In₃Ce₂Ge₃ (P1, triclinic) | r²SCAN | mass density 6.91 g/cc | energy above the convex hull of competing phases 96 meV atom⁻¹ | E_coh 3.79 eV atom⁻¹ | DOS at the Fermi level 0.44 per eV per atom
Ca2Ge2As3P (C2) | r²SCAN | formation energy per atom -0.61 eV atom⁻¹
monoclinic copper germanium sulfide (Cc, monoclinic) | r²SCAN | shear modulus of elasticity 37 GPa | Young's modulus E 96 GPa
V₄Si₂C (Pbam, orthorhombic), (130) face | r²SCAN | workfunction 4.24 eV